formula; space group; case; method; remark; result
the reaction CH2C* → CHC* + H* on Si-terminated tetragonal WSi2(112); -; -; harmonic transition-state theory on RPBE//rev-vdW-DF2; the surface itself rearranges; "log10 of the forward rate constant in s⁻¹ at 200 °C 2.6; log10 of the forward rate constant in s⁻¹ at 300 °C 4.4; log10 of the forward rate constant in s⁻¹ at 400 °C 5.7"
α-cristobalite SiO2(101) with 4.9 single silanols per nm²; -; "band of the bend of CH bonded to two C and Ru (mixed with the C-C stretch of CH bonded to two C and Ru; umbrella of CH3 bonded to C; the highest in wavenumber of 5 such; 2 modes per cell) at the reacting site after the step O-H* + Ru(EtCp)(dmpd) → O-Ru(EtCp)* + Hdmpd (dmpd = 2,4-dimethylpentadienyl), 1.6 nm² cell"; DFT (PBEsol); "such values missed their lab check in r2SCAN+rVV10; the product may have lower forms"; intensity-weighted mean harmonic frequency 1369 cm^-1
B solute occupying an interstice in the Σ9 (114)/[1-10] symmetric tilt GB of bcc W; -; boundary decorated with one B atom per 0.21 nm², elongated along its normal at 0 K with the cross-section held fixed, bicrystal cell of 34 sites, smallest width 4.5 Å, interboundary distance 13 Å; DFT (r2SCAN); not checked against measurements; relative change in theoretical tensile strength from the clean GB 33.7 %
isolated neutral Tc–Pd atom pair; -; state: lowest found, energy reference: free atoms; scalar-relativistic LDA; not checked against measurements; "two-body interaction energy at 0.7 Å separation 943.6 eV; two-body interaction energy at 0.8 Å separation 544.7 eV; two-body interaction energy at 0.9 Å separation 319.0 eV; two-body interaction energy at 1 Å separation 191.1 eV; two-body interaction energy at 1.1 Å separation 115.8 eV; two-body interaction energy at 1.2 Å separation 69.96 eV"
loss of one H atom from adsorbed CFCOH to the Rh(211) surface, leaving CFCO* and H*; -; -; r2SCAN+rVV10//rev-vdW-DF2; "the same calculation in rev-vdW-DF2 missed its lab check; the slab's lower magnetic state isn't used"; "Ea from the adsorbed reactant 0.94 eV; saddle-point energy with respect to the gaseous reactant -4.30 eV"
amorphous oxide with a metal composition of In:Ga:Zn = 1:2:1; -; "Zn atom (bonded to 4 O; 2.75 Å from the defect) at an O vacancy (charge 0; the missing O was bonded to 3 Ga; nearest metals Ga at 1.6 Å, Ga at 1.8 Å, Ga at 2.4 Å, Zn at 2.7 Å and Ga at 3.5 Å)"; LAK on r2SCAN geometries; "such values missed their lab check; a learned potential made the glass"; C_Q(⁶⁷Zn) 33.4 MHz
β-Si3N4(0001) surface with 6.0 NH2 groups and 6.0 NH groups per nm²; -; etch step (*N)2(*NH)SiH + H2O(g) → (*N)2SiH(OH)···*NH2 (H2O adding across the Si-N back bond (to *NH)), cell area 1.50 nm²; r2SCAN+rVV10; -; "length of the newly formed Si–O bond in the product 1.74 Å; length of the newly formed N–H bond in the product 1.03 Å"
gas-phase electron-impact dissociative ionization Sb(SH) + e⁻ → Sb⁺ + SH + 2e⁻; -; -; B2GP-PLYP-D3(BJ)//ωB97X-D3(BJ); "not checked against measurements; an atom's spin-orbit lowering may be too small"; minimum energy thermochemically required for the reaction at 0 K 10.95 eV
amorphous oxide of In and Ga in the atomic ratio 1:1; -; "O atom (bonded to 1 In and 2 Ga; 3.77 Å from the defect) at interstitial H (charge +1; as a hydroxyl; nearest metals Ga at 2.4 Å, In at 2.6 Å, In at 2.6 Å, In at 2.9 Å and In at 3.2 Å)"; HSE06 on r2SCAN geometries; "such values missed their lab check; a learned potential made the glass; the sign means little, as η is near 1"; C_Q (e²qQ/h) of ¹⁷O 3.72 MHz
adsorbed H atom on Al3Sc(111) with mixed Al–Sc termination; -; least tightly bound of 9 adsorbed H per cell (10.3 per nm²), on its energetically most favorable site, with the others kept on the surface; rev-vdW-DF2; -; "H height above the topmost atoms of the clean surface 0.85 Å; H–Al NN distance 1.93 Å; H–Sc NN distance 2.09 Å; d(H–H) to the nearest other atom of the adlayer 2.64 Å; partial charge on H from Bader analysis -0.82 e"
clean α-Al2O3(0001); -; "surface Al atom (bonded to 3 O, and to N of the adsorbate; 0.3 Å above the adsorbate-free surface's top heavy atom; one of 3 alike) beside intact adsorbed Zr(NMe2)4, areal coverage of 0.73 per square nanometer"; PBEsol ΔSCF on r2SCAN+rVV10 geometries; "its lab check passed, but had no case like this; its calibration, in a metal, may not carry over"; Al 2p3/2 XPS binding energy referred to the vacuum level of the surface before adsorption and calibrated to a single measured peak 77.94 eV
gas-phase dissociative electron attachment e⁻ + AsH2(tBu) → AsH2 + tBu⁻; -; -; r2SCAN-D4//ωB97X-D3(BJ); not checked against measurements; minimum energy thermochemically required for the reaction at 0 K 2.35 eV
W_In point defect close to the interface of amorphous HfO2 on amorphous In3GaZn2O8; -; distance from interface 1 into the amorphous In3GaZn2O8: 3.0 Å; DFT (r2SCAN); "one site in one model; shallow levels aren't counted"; stable defect charge from VBM to CBM of amorphous In3GaZn2O8 3 e
gas-phase dissociative electron attachment e⁻ + GeMe(OH)2 → GeMe(OH)⁻ + OH; -; -; r2SCAN-D4//ωB97X-D3(BJ); not checked against measurements; minimum energy thermochemically required for the reaction at 0 K 2.42 eV
Ru(10-15) with adsorbed BO; -; -; RPBE//rev-vdW-DF2; the same calculation in rev-vdW-DF2 missed its lab check; E_form (ref. BH3(g), H2O(g), H2(g)) -2.48 eV
4H-SiC(000-1) with hydrogen surface termination; -; "reaction SiH2Cl2(g) + H* → SiH2Cl* + HCl(g) (exchange with a surface group; the two bonds swap partners) at a surface C atom, cell area 0.98 nm²"; r2SCAN+rVV10; its k-points omit Γ, so the gap may be too wide; "position of the slab's highest filled level on the vacuum scale prior to the reaction step -4.18 eV; E_LUMO of the slab vs. vacuum (before the step) -0.94 eV; top of the slab's occupied states referenced to vacuum after the step once any gaseous product has left -4.84 eV"
the first transition state in the aqueous oxidation of the Si-Si bond of SiHF2-SiH3 (a cluster model of silicon) by peracetic acid; -; "3 further explicit waters, etchant at 1 mol/L, multistep oxidation; at this point: Si-O forms and H transfer"; ωB97M-V/SMD//B3LYP-D4; -; "Si–Si(leaving group) Wiberg bond index 0.94; IAO charge on the central Si atom 1.31 e; net atomic charge of the leaving Si from IAO population analysis 0.32 e; WBI(Si–O, forming) 0.30"
InGaZnO4 quenched into the amorphous state at 3 K ps⁻¹; -; O atom (bonded to 3 In and 1 Ga at 1.95 to 2.34 Å), quenched sample no. 7, free of defects; HSE06 on r2SCAN geometries; "such values missed their lab check; a learned potential made the glass"; C_Q (e²qQ/h) of ¹⁷O -2.80 MHz
clean (110) facet of Mo; -; "reaction C6H9* + H2 → hexyne + H* at a full inhibitor layer of 3-hexyne (bound by hexyne → C6H9* + ½ H2; 3.3 per nm²), surface cell area 1.54 nm²"; optB88-vdW//r2SCAN+rVV10; "r2SCAN+rVV10 missed its lab check on layers' densities and losses; the reference surface relaxed to a lower form"; "reaction energy before product desorption, relative to the separated reactants -1.00 eV; overall energy change of reaction from isolated reactants to isolated products 1.59 eV; by-product desorption energy 2.59 eV"
Zn substituting for Ru at the Σ5 (310)[001] symmetric tilt grain boundary in CsCl-type RuAl; -; one solute atom per 0.84 nm²; DFT (r2SCAN); not checked against measurements; lowest segregation energy, referenced to a substitutional site in bulk RuAl (negative values favour segregation) -0.52 eV
tetragonal zirconium(IV) oxide; P4_2/nmc; tetragonal structure, in tension along [001], other stresses relaxed; DFT (r2SCAN); past the first instability in r2SCAN; "true stress at 5% tensile strain 10.9 GPa; true stress at 7.5% tensile strain 14.0 GPa; true stress at 10% tensile strain 16.1 GPa; true stress at 12.5% tensile strain 17.6 GPa; true stress at 15% tensile strain 17.9 GPa; true stress at 17.5% tensile strain 18.1 GPa"
GaCl3 adsorbed on TiN(111), with a full layer of NH in the places of the next N; -; coverage 1.08 per nm², intact; rev-vdW-DF2; an idealized termination; shortest bond from adsorbate Ga to surface N 1.97 Å
gas-phase dissociation SiMe2(NCO) → SiMe2 + NCO; -; -; CCSD(T)//ωB97X-D3(BJ); not checked against measurements; bond dissociation energy at 0 K 4.05 eV
diamond cubic elemental silicon; -; V_Si–V_Si pair, total spin moment of 0 μB in the 0 charge state and 1 μB in the -1 charge state; DFT (r2SCAN); "may be a broken-symmetry spin state; the spin is unsure; this method missed its lab check"; "(0/-) acceptor level above the valence band 0.50 eV; (0/-) acceptor level below the conduction band 0.28 eV"
MoOBr2* dissociation to MoBr2* + O* over the hexagonal MoSi2(10-11) surface with Si termination; -; -; optB88-vdW//rev-vdW-DF2; the same calculation in rev-vdW-DF2 missed its lab check; Ea from the adsorbed reactant 1.23 eV
Hg2Cd; I4/mmm; r2SCAN structure; LAK + Boltzmann transport with a constant relaxation time; "the same calculation in r2SCAN missed its lab check on Hall coefficients for a constant mean free path; the lattice has imaginary phonons at 295 K in one or more functionals; the mean Hall coefficient's sign depends on the scattering that is assumed"; "low-field Hall coefficient R0 for H ∥ a at T = 295 K -0.655 ×10⁻¹⁰ m³/C; RH (ordinary, B → 0, B ∥ c, T = 295 K, negative if electron-like) 0.024 ×10⁻¹⁰ m³/C; directionally averaged low-field Hall coefficient R0 at T = 295 K -0.428 ×10⁻¹⁰ m³/C"
gaseous Mo(CO)2(PMe3); -; name: dicarbonyl(trimethylphosphine)molybdenum; ωB97X-D3(BJ); -; zero-point vibrational energy 3.608 eV
Si0.5Ge0.5(100)-(2×1), with one H on each dimer atom, after replacing 1.6 H per nm² by I; -; 1.23 nm² cell; r2SCAN+rVV10; "from a provisional projection; one random arrangement of the alloy"; "bond-averaged I-Ge ICOHP for added I atoms with Ge coordination number 1 -4.89 eV; avg. I-Ge bond order from ICOBI, added I on 1 Ge 0.91"
gaseous Mo(NMe2)3; -; name: tris(dimethylamido)molybdenum; r2SCAN-D4//ωB97X-D3(BJ); -; E_elec(S = 1/2) − E_elec(S = 3/2) 0.53 eV
cleavage of the Ge–H bond in Ge(OH)3-H by aqueous HF; -; 1 M etchant, 3 more waters treated explicitly, associative channel; PBE0-D3(BJ)/SMD//B3LYP-D4; "this method missed its lab check; ωB97M-V's barriers for Ge and SiGe are far above those from measured etch rates"; "Gibbs free energy of activation ΔG‡ at 25 °C for the greatest climb from the reactants or any previously reached minimum 115.9 kJ/mol; log₁₀(k_TST/s⁻¹) per bond (25 °C, [etchant] = 1 M) -7.5"
bare monoclinic HfO2(-111); -; one impact of a neutral 25 eV Ar atom, incident along the normal, aimed at a point 0.1 Å from the highest Hf atom, on a line that passes 1.69 Å from O at the top and 0.10 Å from Hf 0.9 Å below the top, slab at 0 K; r2SCAN molecular dynamics; one trajectory, not a mean; "kinetic energy of all atoms neither sputtered nor reflected at the end of the run (165 fs) 4.84 eV; net potential energy gained by the end of the 165 fs simulation 8.68 eV; cumulative energy removed by heat-bath damping at the end of the run (t = 165 fs) 0.47 eV"
third transition state in the aqueous cleavage of the Si-O bond of Si(OSiH3)F2-OSiH3 (a cluster model of SiO2) by water (helped by ethylenediamine); -; "3 further explicit waters, etchant at 1 mol/L, associative path; at this point: H transfer"; B3LYP-D4/C-PCM; -; "r(Si–O_leaving) 1.667 Å; modulus of the imaginary frequency ωi 838 cm^-1"